Simulation summary

Task: estimate the ωB97M-V/SMD//B3LYP-D4 result for Si–N bond cleavage in the silicon nitride cluster model SiF3-N(SiH3)2 by F⁻ with NH4⁺ in aqueous solution (3 extra explicit H2O, [preassociated etchant] = 1 M, associative mechanism) (remark: this method missed its lab check; no saddle was found, so a constrained structure stands in for it; in ωB97M-V/SMD it lies below a neighboring minimum, so is no barrier from that side).
Answer: relative Gibbs energy of TS1 (Si-F formation, 25 °C, separated reactants taken as zero) 26.3 kJ mol⁻¹

Q: What does rev-vdW-DF2 give for CH3C(CH3)NH adsorbed on Si-terminated Mo3Si(110) (remark: this method missed its lab check)?
A: The binding energy to the surface (negative if bound) is -1.39 eV and the formation energy E_f with respect to gaseous CH4, NH3 and H2 is 1.73 eV.